DFT results

| compound | space group | system | theory | electron effective mass [m_e] |
|---|---|---|---|---|
| GeSi3O8 | P-4 | +2.4% biaxial strain in the (001) plane, other dimensions held | PBEsol | 0.61 |
| MgZnO2 | R3m | -1.2% biaxial strain in the (0001) plane | PBEsol+D3(BJ) | 0.25 |